Calculated properties

## monoclinic WMoTi2H2 (Cm), neutral B interstitial defect (B_i), 24-atom host supercell
PW91 results
DOS within ~0.4 eV of EF: 0.535 states/eV per atom

## WNbS4, Sc incorporated on the Nb sublattice (Sc_Nb) in a sheet, 1 in every 6 substituted
DFT (PBEsol) results
DOS within ~0.4 eV of EF: 0.422 states/eV per atom

## orthorhombic TiLaGe2 (Cmcm), neutral La antisite on the Ti site (La_Ti), 32-atom host supercell
DFT (PBEsol) results
DOS within ~0.4 eV of EF: 0.684 states/eV per atom

## rhombohedral ZnPd (R-3m), neutral Zn antisite on the Pd site (Zn_Pd), 32-atom host supercell
DFT (PBE) results
DOS within ~0.4 eV of EF: 0.339 states/eV per atom